DFT results

A sheet of TiVS4 (space group P2/m) (2 layers) was studied in LDA, where its DOS within ~0.2 eV of E_F equals 0.597 states/eV per atom, its largest atomic spin magnetic moment equals 0.001 Bohr magnetons and its spin polarisation in the vicinity of the Fermi level equals 5.99 %. A (001) slab of RhLi4H4 (space group I4/m) (8.0 Å film) was studied in revPBE, where its DOS within ~0.2 eV of E_F equals 0.172 states/eV per atom. A sheet of TaSnS4 (space group P2/m) (1 layer) was studied in LDA, where its DOS within ~0.2 eV of E_F equals 0.415 states/eV per atom. A (010) slab of In3Ag2Au3Pd4 (space group Imm2) (6.3 Å film) was studied in PBE (remark: doubtful), where its DOS within ~0.2 eV of E_F equals 0.483 states/eV per atom.